Computed values

We ran r2SCAN ΔSCF on r2SCAN+rVV10 geometries on a surface O atom (bonded to 2 Zn, and to Al of the adsorbate; 0.2 Å above the adsorbate-free surface's top heavy atom) beside the adsorbed product of the step O-H* + AlMe2(OiPr) → O-AlMe(OiPr)* + CH4 on hydroxyl-covered wurtzite-type ZnO(0001) bearing 5.6 bridge-bonded OH groups per square nanometer (adsorbed at an areal density of 0.92/nm²) (remark: its lab check passed, but had no case like this; the slab has an unscreened polarization field; the slab's own field lowers the top's lines by roughly 0.2 eV against the substrate's; the product may have lower forms) and found that its O 1s BE (vs. E_vac of the adsorbate-free surface, one-point calibration to experiment) is 532.40 eV, its O 1s binding energy shift relative to the substrate peak is -0.87 eV and its initial-state component of the O 1s binding energy shift with respect to the substrate line is -1.26 eV.